DFT results

1. O3≡Si• dangling bond near the SiO2/Si0.75Ge0.25(110) interface, with the Si0.75Ge0.25 pseudomorphically strained to Si, 4.3 Å into the amorphous SiO2 from interface 2, total charge 0, reaction: Si-H + HF → Si-F + H2: RPBE (remark: one path at one site in one model; the products have a lower arrangement; not checked against measurements) E_final − [E(isolated neutral passivated site) + E(HF, gas)] -0.50 eV